Calculated properties

TaWS2Se2 (P3m1) by PBE+D3(BJ) → unit-cell parameter a 3.290 Å, c 12.35 Å, theoretical density 8.417 g/cm^3, mean nearest-neighbour distance 2.480 Å, shortest Se–neighbor distance in the first coordination shell 2.546 Å, distance from Se to its farthest first-shell neighbor 2.581 Å
ErCr2Fe10 (Immm) by PBE → unit-cell parameter a 4.659 Å, b-axis length 8.317 Å, c 8.407 Å
GeSi2N4 (P2_1/m), +2% isotropic strain within the (001) plane by LDA → unit-cell parameter a 7.845 Å, b-axis length 3.005 Å, c 7.670 Å, theoretical density 3.940 g/cm^3, mean nearest-neighbour distance 1.745 Å, shortest Si–neighbor distance in the first coordination shell 1.723 Å
MoAsI (Pnma), +0.5% isotropic strain within the (001) plane by PBE+D3(BJ) → unit-cell parameter a 6.352 Å, b-axis length 3.431 Å, c 12.29 Å, theoretical density 7.383 g/cm^3, mean nearest-neighbour distance 2.622 Å, shortest As–neighbor distance in the first coordination shell 2.583 Å
Tl9Sb2AsS9 (P3m1), +1% biaxial strain in the (11-20) plane by PBE → unit-cell parameter a 9.888 Å, c 7.626 Å, theoretical density 6.346 g/cm^3, mean nearest-neighbour distance 2.680 Å, shortest As–neighbor distance in the first coordination shell 2.288 Å, distance from As to its farthest first-shell neighbor 2.291 Å
MgCdCu4Si2Se8 (Pm) by PBEsol → unit-cell parameter a 6.503 Å, b-axis length 7.956 Å, c 6.747 Å, theoretical density 5.132 g/cm^3, mean nearest-neighbour distance 2.361 Å, lattice angle β of the conventional cell 90.00 °
Nd3FeP2 (Pnma) by PBE → unit-cell parameter a 11.40 Å, b-axis length 4.098 Å, c 11.47 Å
SnPt2S3Se3 (P3m1) by r²SCAN+D3(BJ) → unit-cell parameter a 3.664 Å, c 16.46 Å, theoretical density 7.303 g/cm^3, mean nearest-neighbour distance 2.510 Å, shortest Sn–neighbor distance in the first coordination shell 2.666 Å, distance from Sn to its farthest first-shell neighbor 2.670 Å